Sr2Ni5Si4 [C2/m]
functional: DFT (r2SCAN)
interband part of Im ε(ω) at a photon energy of 0.5 eV: 57
interband part of Im ε(ω) at a photon energy of 0.75 eV: 30
interband part of Im ε(ω) at a photon energy of 1 eV: 23
interband part of Im ε(ω) at a photon energy of 1.25 eV: 17
interband part of Im ε(ω) at a photon energy of 1.5 eV: 17
interband part of Im ε(ω) at a photon energy of 2 eV: 13

DyPtGa [Pnma, orthorhombic]
functional: DFT (r2SCAN)
interband part of Im ε(ω) at a photon energy of 3 eV: 11
interband part of Im ε(ω) at a photon energy of 5 eV: 7.7

BaCaAu5Si2 [P4/mmm, tetragonal]
functional: DFT (r2SCAN)
interband part of Im ε(ω) at a photon energy of 0.5 eV: 18
interband part of Im ε(ω) at a photon energy of 0.75 eV: 18
interband part of Im ε(ω) at a photon energy of 1 eV: 18
interband part of Im ε(ω) at a photon energy of 1.25 eV: 19
interband part of Im ε(ω) at a photon energy of 1.5 eV: 24
interband part of Im ε(ω) at a photon energy of 2 eV: 12

Hf3TiC2Se2 [P3m1, trigonal]
functional: DFT (r2SCAN)
interband part of Im ε(ω) at a photon energy of 3 eV: 8.0
interband part of Im ε(ω) at a photon energy of 5 eV: 11

La2Rh4Ge3As [P-4m2, tetragonal]
functional: DFT (r2SCAN)
interband part of Im ε(ω) at a photon energy of 3 eV: 10
interband part of Im ε(ω) at a photon energy of 5 eV: 8.5

SrMg5Pt2 [Immm, orthorhombic]
functional: DFT (r2SCAN)
interband part of Im ε(ω) at a photon energy of 3 eV: 4.9
interband part of Im ε(ω) at a photon energy of 5 eV: 2.7

ScTiCu [P4/nmm, tetragonal]
functional: DFT (r2SCAN)
interband part of Im ε(ω) at a photon energy of 3 eV: 9.1
interband part of Im ε(ω) at a photon energy of 5 eV: 6.7

BaRh2Ga [R-3m, rhombohedral]
functional: DFT (r2SCAN)
interband part of Im ε(ω) at a photon energy of 0.5 eV: 24
interband part of Im ε(ω) at a photon energy of 0.75 eV: 20
interband part of Im ε(ω) at a photon energy of 1 eV: 22
interband part of Im ε(ω) at a photon energy of 1.25 eV: 19
interband part of Im ε(ω) at a photon energy of 1.5 eV: 15
interband part of Im ε(ω) at a photon energy of 2 eV: 11

Sr3Zn3Si [C2/m, monoclinic]
functional: DFT (r2SCAN)
interband part of Im ε(ω) at a photon energy of 0.5 eV: 37
interband part of Im ε(ω) at a photon energy of 0.75 eV: 27
interband part of Im ε(ω) at a photon energy of 1 eV: 28
interband part of Im ε(ω) at a photon energy of 1.25 eV: 21
interband part of Im ε(ω) at a photon energy of 1.5 eV: 16
interband part of Im ε(ω) at a photon energy of 2 eV: 12

BaAg2GaSe4 [I222]
functional: r²SCAN+rVV10
interband part of Im ε(ω) at a photon energy of 3 eV: 3.9
interband part of Im ε(ω) at a photon energy of 5 eV: 6.7

Ag5Ge [Cmmm, orthorhombic]
functional: DFT (r2SCAN)
interband part of Im ε(ω) at a photon energy of 3 eV: 5.9
interband part of Im ε(ω) at a photon energy of 5 eV: 4.4

LaYC [Pmmn]
functional: r²SCAN+rVV10
interband part of Im ε(ω) at a photon energy of 0.5 eV: 17
interband part of Im ε(ω) at a photon energy of 0.75 eV: 13
interband part of Im ε(ω) at a photon energy of 1 eV: 15
interband part of Im ε(ω) at a photon energy of 1.25 eV: 12
interband part of Im ε(ω) at a photon energy of 1.5 eV: 11
interband part of Im ε(ω) at a photon energy of 2 eV: 12